Calculated properties

Calculations on Rh3CuZn4 (I4/mmm) with r²SCAN yield an ε2 at 3 eV excluding the intraband (Drude) term of 10 and an ε2 at 5 eV excluding the intraband (Drude) term of 6.6. Calculations on La2TaPt3Si4 (P-4m2) with r²SCAN yield an ε2 at 0.5 eV excluding the intraband (Drude) term of 21, an ε2 at 0.75 eV excluding the intraband (Drude) term of 27, an ε2 at 1 eV excluding the intraband (Drude) term of 32, an ε2 at 1.25 eV excluding the intraband (Drude) term of 20, an ε2 at 1.5 eV excluding the intraband (Drude) term of 27 and an ε2 at 2 eV excluding the intraband (Drude) term of 20. With r²SCAN, we obtain for Cs3Pb4F12 (Im-3m) an ε2 at 0.5 eV excluding the intraband (Drude) term of 0.08, an ε2 at 0.75 eV excluding the intraband (Drude) term of 0.07, an ε2 at 1 eV excluding the intraband (Drude) term of 0.04, an ε2 at 1.25 eV excluding the intraband (Drude) term of 0.03, an ε2 at 1.5 eV excluding the intraband (Drude) term of 0.02 and an ε2 at 2 eV excluding the intraband (Drude) term of 0.00. With r2SCAN+rVV10, we obtain for La4ZrN4 (R-3m) an ε2 at 0.5 eV excluding the intraband (Drude) term of 64, an ε2 at 0.75 eV excluding the intraband (Drude) term of 31, an ε2 at 1 eV excluding the intraband (Drude) term of 19, an ε2 at 1.25 eV excluding the intraband (Drude) term of 12, an ε2 at 1.5 eV excluding the intraband (Drude) term of 5.5 and an ε2 at 2 eV excluding the intraband (Drude) term of 3.1. With r²SCAN, we obtain for Ca3Ag2Sn4 (C2/m) an ε2 at 0.5 eV excluding the intraband (Drude) term of 16, an ε2 at 0.75 eV excluding the intraband (Drude) term of 8.8, an ε2 at 1 eV excluding the intraband (Drude) term of 9.5, an ε2 at 1.25 eV excluding the intraband (Drude) term of 11, an ε2 at 1.5 eV excluding the intraband (Drude) term of 14 and an ε2 at 2 eV excluding the intraband (Drude) term of 16. Calculations on Nb4ZnB (P4/mcc) with r²SCAN yield an ε2 at 3 eV excluding the intraband (Drude) term of 16 and an ε2 at 5 eV excluding the intraband (Drude) term of 12. With r²SCAN, we obtain for BaMgAl (I4/mmm) an ε2 at 0.5 eV excluding the intraband (Drude) term of 37, an ε2 at 0.75 eV excluding the intraband (Drude) term of 20, an ε2 at 1 eV excluding the intraband (Drude) term of 18, an ε2 at 1.25 eV excluding the intraband (Drude) term of 27, an ε2 at 1.5 eV excluding the intraband (Drude) term of 26 and an ε2 at 2 eV excluding the intraband (Drude) term of 20. Calculations on AgZr4S8 (R-3m) with r²SCAN yield an ε2 at 3 eV excluding the intraband (Drude) term of 7.3 and an ε2 at 5 eV excluding the intraband (Drude) term of 6.4. With r²SCAN, we obtain for Ba5Al5Sn (P-6m2) an ε2 at 0.5 eV excluding the intraband (Drude) term of 16, an ε2 at 0.75 eV excluding the intraband (Drude) term of 17, an ε2 at 1 eV excluding the intraband (Drude) term of 28, an ε2 at 1.25 eV excluding the intraband (Drude) term of 26, an ε2 at 1.5 eV excluding the intraband (Drude) term of 18 and an ε2 at 2 eV excluding the intraband (Drude) term of 19. With r²SCAN, we obtain for V5Mo4Pd (P4/mmm) an ε2 at 0.5 eV excluding the intraband (Drude) term of 123, an ε2 at 0.75 eV excluding the intraband (Drude) term of 84, an ε2 at 1 eV excluding the intraband (Drude) term of 69, an ε2 at 1.25 eV excluding the intraband (Drude) term of 52, an ε2 at 1.5 eV excluding the intraband (Drude) term of 37 and an ε2 at 2 eV excluding the intraband (Drude) term of 27. With r²SCAN, we obtain for MgHfPdAu (F-43m) an ε2 at 3 eV excluding the intraband (Drude) term of 7.8 and an ε2 at 5 eV excluding the intraband (Drude) term of 7.9. With r²SCAN, we obtain for Hf4In3 (P6/mmm) an ε2 at 3 eV excluding the intraband (Drude) term of 14 and an ε2 at 5 eV excluding the intraband (Drude) term of 15. Calculations on Y2CuGa3 (P3m1) with r²SCAN yield an ε2 at 0.5 eV excluding the intraband (Drude) term of 7.6, an ε2 at 0.75 eV excluding the intraband (Drude) term of 16, an ε2 at 1 eV excluding the intraband (Drude) term of 38, an ε2 at 1.25 eV excluding the intraband (Drude) term of 35, an ε2 at 1.5 eV excluding the intraband (Drude) term of 28 and an ε2 at 2 eV excluding the intraband (Drude) term of 28. With r²SCAN, we obtain for Pd2Pt8Ge (C2/m) an ε2 at 0.5 eV excluding the intraband (Drude) term of 171, an ε2 at 0.75 eV excluding the intraband (Drude) term of 99, an ε2 at 1 eV excluding the intraband (Drude) term of 76, an ε2 at 1.25 eV excluding the intraband (Drude) term of 55, an ε2 at 1.5 eV excluding the intraband (Drude) term of 39 and an ε2 at 2 eV excluding the intraband (Drude) term of 26. With r²SCAN, we obtain for SrMgInAl2 (Imm2) an ε2 at 3 eV excluding the intraband (Drude) term of 20 and an ε2 at 5 eV excluding the intraband (Drude) term of 3.5. Calculations on NdScGe (I4/mmm) with r²SCAN yield an ε2 at 3 eV excluding the intraband (Drude) term of 11 and an ε2 at 5 eV excluding the intraband (Drude) term of 10. With r²SCAN, we obtain for MoRh3Zn2 (P4/mmm) an ε2 at 0.5 eV excluding the intraband (Drude) term of 57, an ε2 at 0.75 eV excluding the intraband (Drude) term of 43, an ε2 at 1 eV excluding the intraband (Drude) term of 39, an ε2 at 1.25 eV excluding the intraband (Drude) term of 32, an ε2 at 1.5 eV excluding the intraband (Drude) term of 33 and an ε2 at 2 eV excluding the intraband (Drude) term of 27. Calculations on ScMgAuSn (Pmmm) with r²SCAN yield an ε2 at 0.5 eV excluding the intraband (Drude) term of 40, an ε2 at 0.75 eV excluding the intraband (Drude) term of 27, an ε2 at 1 eV excluding the intraband (Drude) term of 21, an ε2 at 1.25 eV excluding the intraband (Drude) term of 17, an ε2 at 1.5 eV excluding the intraband (Drude) term of 19 and an ε2 at 2 eV excluding the intraband (Drude) term of 21. Calculations on PdCu4Ge (C2/m) with r²SCAN yield an ε2 at 0.5 eV excluding the intraband (Drude) term of 84, an ε2 at 0.75 eV excluding the intraband (Drude) term of 54, an ε2 at 1 eV excluding the intraband (Drude) term of 39, an ε2 at 1.25 eV excluding the intraband (Drude) term of 22, an ε2 at 1.5 eV excluding the intraband (Drude) term of 16 and an ε2 at 2 eV excluding the intraband (Drude) term of 12. With r2SCAN+rVV10, we obtain for SrZrSb2 (R3m) an ε2 at 0.5 eV excluding the intraband (Drude) term of 8.6, an ε2 at 0.75 eV excluding the intraband (Drude) term of 12, an ε2 at 1 eV excluding the intraband (Drude) term of 24, an ε2 at 1.25 eV excluding the intraband (Drude) term of 20, an ε2 at 1.5 eV excluding the intraband (Drude) term of 12 and an ε2 at 2 eV excluding the intraband (Drude) term of 7.1. With r²SCAN, we obtain for CaNiRhSi2 (I-4m2) an ε2 at 3 eV excluding the intraband (Drude) term of 10 and an ε2 at 5 eV excluding the intraband (Drude) term of 4.7. With r²SCAN, we obtain for MnCoAl5 (P4/mmm) an ε2 at 3 eV excluding the intraband (Drude) term of 17 and an ε2 at 5 eV excluding the intraband (Drude) term of 12. With r²SCAN, we obtain for NdNiGa4 (Cmcm) an ε2 at 3 eV excluding the intraband (Drude) term of 17 and an ε2 at 5 eV excluding the intraband (Drude) term of 8.2. With r²SCAN, we obtain for La2ZnP4 (P-4m2) an ε2 at 3 eV excluding the intraband (Drude) term of 10 and an ε2 at 5 eV excluding the intraband (Drude) term of 8.4.